Si5Ge7 (Cm, No. 8) (at 1 GPa) was studied in GGA-PBEsol, where its largest Si–ligand distance in the first coordination shell equals 2.408 angstrom and its volumetric change equals -1.200 %. HfTi3Si8 (C222, No. 21) (+2% biaxial strain in the (001) plane) was studied in LDA, where its largest Si–ligand distance in the first coordination shell equals 3.319 angstrom and its perpendicular strain ε_⊥ along the (001) normal equals -0.793 %. Within GGA-PBEsol, GeSnSi4N8 (P1) (-2.4% uniaxial strain along [100]) is found to have a largest Si–ligand distance in the first coordination shell of 1.809 angstrom and an average transverse strain of 0.506 %. Lu2Ni3Si5 (Ibam, No. 72) (+1% uniaxial strain along [010]) was studied in GGA-PBE, where its largest Si–ligand distance in the first coordination shell equals 2.564 angstrom and its average transverse strain equals -0.330 %. SiGe (P21/m, No. 11) (-2% biaxial strain in the (001) plane) was studied in GGA-PBEsol, where its largest Si–ligand distance in the first coordination shell equals 2.393 angstrom and its perpendicular strain ε_⊥ along the (001) normal equals 1.082 %. Within GGA-PBEsol, Co2PtNiSi4 (Pm, No. 6) (at 1.5 GPa) is found to have a largest Si–ligand distance in the first coordination shell of 2.696 angstrom and a volumetric change of -0.737 %. ZrNb2TiSi4 (Pmm2, No. 25) was studied in GGA-PBE (remark: doubtful), where its largest Si–ligand distance in the first coordination shell equals 3.120 angstrom. Within GGA-PBEsol, GeSi5 (C2/m) (+2% uniaxial strain along [010]) is found to have a largest Si–ligand distance in the first coordination shell of 2.410 angstrom and an average transverse strain of -0.441 %. Within r²SCAN, WTi3Si3Ge (Pm) (-1.2% biaxial strain in the (001) plane) is found to have a largest Si–ligand distance in the first coordination shell of 2.982 angstrom and a perpendicular strain ε_⊥ along the (001) normal of 0.855 %. Si4C3Ge (Cm, No. 8) (-3% uniaxial strain along [100]) was studied in GGA-PBEsol, where its largest Si–ligand distance in the first coordination shell equals 2.116 angstrom and its average transverse strain equals 0.800 %. WMoSi4 (P2, No. 3) (+0.8% biaxial strain in the (010) plane) was studied in GGA-PBEsol, where its largest Si–ligand distance in the first coordination shell equals 2.688 angstrom and its perpendicular strain ε_⊥ along the (010) normal equals -0.394 %. GeSiCSn (Cm, No. 8) (+1.5% uniaxial strain along [001]) was studied in GGA-PBE, where its largest Si–ligand distance in the first coordination shell equals 1.865 angstrom. Within GGA-PBEsol, NaSi2N3 (Cmc21, No. 36) (-2.4% uniaxial strain along [010]) is found to have a largest Si–ligand distance in the first coordination shell of 1.765 angstrom and an average transverse strain of 0.564 %. Li2Si2O5 (Ccc2) (+3% biaxial strain in the (001) plane) was studied in GGA-PBEsol, where its largest Si–ligand distance in the first coordination shell equals 1.670 angstrom and its perpendicular strain ε_⊥ along the (001) normal equals -1.740 %. Within LDA, Si2GeSn (Pmma) (+0.8% uniaxial strain along [100]) is found to have a largest Si–ligand distance in the first coordination shell of 2.413 angstrom and an average transverse strain of -0.198 %. Within GGA-PBEsol, Hf3SiO8 (Immm, No. 71) is found to have a largest Si–ligand distance in the first coordination shell of 1.913 angstrom.